Computed values

Formula	Symmetry	System	Theory	E$_{vac}$ − E$_F$ [eV]	experimental value
AuBiNiSn	P3m1	(11$\bar{2}$0) slab, 8.4 Å film	DFT (r2SCAN)	4.5	-
MgLaIrGe2	I-4m2	(100) surface, 10.4 Å film	DFT (r2SCAN)	3.7	-
Mo$_7$W$_5$	C2/m	(100) slab, 6.7 Å film	r2SCAN+SOC	4.9	-
Bi$_3$Pd$_2$Sr$_2$	C2/m	(100) slab, 15.9 Å film	r2SCAN+SOC	3.0	-
Ni$_3$Sr$_2$	P$\bar{3}$m1	(11$\bar{2}$0) slab, 8.1 Å film	AM05	1.9	-
gallium (Ga)	-	slab cut parallel to the (010) plane, about 12 Å thick, with Al for the outermost Ga	PBEsol+D4	4.4	-
AlCCrTi	P$\bar{6}$m2	(11$\bar{2}$0) slab, 4.4 Å film	DFT-PBEsol	3.7	-
gold (Au)	-	(0001) slab, 9.8 Å film	TM	5.1	Au (Fm-3m): work function = 5.31 eV (photoelectric)